Simulation summary

At the r2SCAN on HSE06 geometries level, Ta on Hf's site next to Y on Zr's site in HfZrO4 [Pc] (polar orthorhombic phase, Hf and Zr in alternate (001) planes, charge +1, spin 1/2, about C1 symmetry, nucleus: Ta with 7 O at 1.92 to 2.26 Å, part of the defect, 4.84 Å from the atom with the most spin) (remark: transition-metal guests' couplings missed their lab check; a lower, rearranged state exists; the isotropic part lacks core polarization; in a test radical the isotropic part was over 25% off the all-electron value) shows an A<sub>dip</sub>(¹⁸¹Ta) (A∥ = A<sub>iso</sub> + 2A_dip) of 0.20 MHz.

According to PBEsol on HSE06 geometries, an In–Ta defect pair (In<sub>Hf</sub>–Ta<sub>Hf</sub>) in monoclinic HfO<sub>2</sub> (charge +1, spin 1/2, about C1 symmetry, nucleus: Ta with 7 O at 1.93 to 2.25 Å, part of the defect, 3.71 Å from the atom with the most spin) (remark: transition-metal guests' couplings missed their lab check; the isotropic part lacks core polarization) has an A<sub>dip</sub>(¹⁸¹Ta) (A∥ = A<sub>iso</sub> + 2A_dip) of 0.39 MHz.

At the DD-PBE0 on HSE06 geometries level, a Ta substitutional on Si in zincblende SiGe [F-43m, no. 216] (an ordered alloy, charge 0, spin 1/2, about D2d symmetry, nucleus: Ta with 4 Ge at 2.53 Å, part of the defect and with the most spin) (remark: transition-metal guests' couplings missed their lab check; the orbital term is left out, and may be large; the isotropic part lacks core polarization) shows an A<sub>dip</sub>(¹⁸¹Ta) (A∥ = A<sub>iso</sub> + 2A_dip) of -44.9 MHz.